{"compound": "YMn2O5", "space_group": "Pbam", "method": "r2SCAN+U", "me* [m_e]": 4.70}
{"compound": "K₂Ca₂NpO₆", "space_group": "C2/m, monoclinic", "method": "r2SCAN+U", "valence band edge splitting ΔEv between spin channels [eV]": 0.15, "E_CBM(opposite spin) − E_CBM [eV]": 0.12}